Formula & Space group & expt. & Functional & Energy of formation [eV per atom] \\
\hline
In$_2$Ta$_2$O$_5$ & Pm & - & r2SCAN meta-GGA & -2.29 \\
Fe$_8$Co$_2$Al$_9$Si & P4/m & - & r2SCAN meta-GGA & -0.26 \\
InTaN & Ima2 & - & r2SCAN meta-GGA & -0.82 \\
Y2Pt3Si & P21/c & - & r2SCAN meta-GGA & -1.27 \\
ZrSiSe4 & Cmc21 & - & r²SCAN+rVV10 & -0.92 \\
FeCrO$_3$ & R$\bar{3}$ & - & r²SCAN+U & -2.03 \\
Ta$_3$CoB$_4$ & Pnma & - & r2SCAN meta-GGA & -0.67 \\
Sr2HfS4 & Pbam & - & r²SCAN+rVV10 & -2.20 \\
TeO2F & Imm2 & - & r2SCAN meta-GGA & -1.32 \\
BaMn3Se4 & P3121 & - & r2SCAN meta-GGA & -1.29 \\
Pa$_2$CrSi$_2$ & Immm & - & r2SCAN meta-GGA & -0.41 \\
CuMgAlTe$_3$ & Cc & - & r²SCAN+rVV10 & -0.58 \\
CuMgNiCoSe4 & P21/m & - & r²SCAN+rVV10 & -0.43 \\
Hf$_3$TiN & C2/m & - & r2SCAN meta-GGA & -0.78 \\
AlCrO$_2$ & R$\bar{3}$m & - & HSE06 hybrid DFT & -2.38 \\
VNi$_3$P$_3$ & P6$_3$/mcm & - & r²SCAN+rVV10 & -0.43 \\
NaAgSiF$_6$ & P2$_1$/c & - & r2SCAN meta-GGA & -2.90 \\
ScMoO3 & R3c & - & r²SCAN+U & -2.91 \\
FeV(BO$_3$)$_2$ & R$\bar{3}$ & - & r²SCAN+U & -2.42 \\
Rb$_2$K$_2$ZrPo$_4$ & P$\bar{4}$2c & - & r2SCAN meta-GGA & -1.06 \\
Cs$_3$PrN$_2$ & P$\bar{4}$2$_1$m & - & r2SCAN meta-GGA & -0.46 \\
1T-FeTe$_2$ & - & FeTe2 (ε, Pnnm): formation enthalpy = -17.3 kcal/mol (298 K) & r²SCAN+rVV10 & -0.03 \\
Hf$_2$W$_3$Tc$_2$Zn & P4/mmm & - & r2SCAN meta-GGA & -0.22 \\
Ca3Hf2Ge & Pm & - & r2SCAN meta-GGA & -0.29 \\
TiGeO$_2$ & P2/m & - & r²SCAN+U & -2.31 \\
AlTiTaN$_4$ & C2/m & - & r2SCAN meta-GGA & -1.37 \\
SrNbWO$_6$ & P$\bar{1}$ & - & r2SCAN meta-GGA & -2.83 \\
La$_2$FeAlO$_6$ & R$\bar{3}$ & - & r²SCAN+U & -3.26 \\
GeRuTeO$_7$ & C2 & - & r²SCAN+rVV10 & -1.27 \\
Zn2Al2PN5 & Pc & - & r²SCAN+rVV10 & -1.06 \\
NiBBi & P$\bar{1}$ & - & r²SCAN+rVV10 & -0.11 \\
SrW$_2$O$_7$ & P$\bar{1}$ & - & r2SCAN meta-GGA & -2.60 \\